MACE-MPA-0 (machine-learned potential) predicts that Ru₃Cr₅ (P4/mmm, No. 123) (remark: doubtful: the cell is unstable against strain in DFT) has a K0 of 216 GPa.

DFT-PBEsol predicts that Hg₃STe₂ (Imm2, No. 44) (remark: without LO-TO splitting) has an ω_max(Γ) of 244 cm⁻¹.

DFT-HSE06 gives cubic perovskite ZnAgF₃ (in the unit cell of KZnF₃) a calculated minimum direct band gap of 4.517 eV.

DFT-PBEsol gives FeYSi (P4/nmm, No. 129) a lowest zone-center optical phonon frequency (negative if imaginary) of 139.2 cm⁻¹.